First-principles data

Task: estimate the GGA-PBEsol result for SrNbIr₂Al in I4̄m2, no. 119.
Answer: c33 198.9 GPa, c44 36.21 GPa, Drude plasma energy ħω_p averaged over directions 3.171 eV, Drude plasma frequency for light polarized in the basal plane 3.224 eV, intraband plasma frequency ωp (E ∥ c) 3.060 eV and orientation-averaged ρλ product 16.36 10⁻¹⁶ Ω m²

Task: estimate the LDA result for chalcopyrite CuTlTe₂.
Answer: c33 62.82 GPa, c44 23.33 GPa, Poisson's ratio (Hill) 0.346, longitudinal wave velocity of the polycrystalline aggregate 3.161 km/s, transverse sound velocity vt of the polycrystalline aggregate 1.532 km/s and θD^el 164.3 K

Q: What does GGA-PBEsol give for NaInGeF₆ in P312, no. 149?
A: The c33 is 26.91 GPa, the c44 is 8.94 GPa, the Poisson's ratio (Hill) is 0.359, the longitudinal wave velocity of the polycrystalline aggregate is 3.173 km/s, the transverse sound velocity vt of the polycrystalline aggregate is 1.487 km/s and the θD^el is 194.2 K.

Task: estimate the HSE12 result for Nb₆CN₂ in P312, no. 149.
Answer: c33 509.2 GPa, c44 156.9 GPa, Poisson's ratio (Hill) 0.271, longitudinal wave velocity of the polycrystalline aggregate 7.727 km/s, transverse sound velocity vt of the polycrystalline aggregate 4.330 km/s and θD^el 605.0 K